First-principles data

With DFT-HSE06, we obtain for Mn9Co2Pt (space group P-3m1) (remark: doubtful: it includes the strain energy of another functional's geometry) a Mn3Co–Mn3Pt mixing energy (Pm-3m endmembers as reference) of 404.2 meV per atom.